Simulation summary

crystal, space group, method, layer strain upon isolation from the bulk [%], interlayer d-spacing of the bulk [Å], shortest interlayer contact [Å]
C, R-3m, r2SCAN+rVV10, 0.0, 3.44, 3.34
HfHTeBr, R3m, r2SCAN+rVV10, 0.0, 7.22, 4.00
La6TeBr8, R-3, r2SCAN+rVV10, -0.4, 10.06, 3.85
In2Nb3S6, R32, r2SCAN+rVV10, 0.0, 8.11, 3.45